Computed values

At the PET-OMat-S (machine-learned potential) level, MgRh3V2 [P4/mmm] shows a K_0 of 152 GPa. According to PET-OMat-S (machine-learned potential), Cu5IrTi2 [C222] has a K_0 of 157 GPa. According to PET-MAD-S 1.6 (machine-learned potential), AuPt3Zn4 [P4/mmm] has a K_0 of 150 GPa. According to PET-MAD-S 1.6 (machine-learned potential), Ag2Hf [P6/mmm] has a K_0 of 124 GPa. At the HSE12s level, CuMoPt2 [P4/mmm] shows a K_0 of 232 GPa. According to DFT-PBEsol, Pt5Rh [P4/mmm] has a K_0 of 290 GPa. According to DFT-PBEsol, C3N3Nb5W [P3m1] has a K_0 of 337 GPa. According to LDA+SOC, P2SeTh2 [P-3m1] has a K_0 of 94 GPa.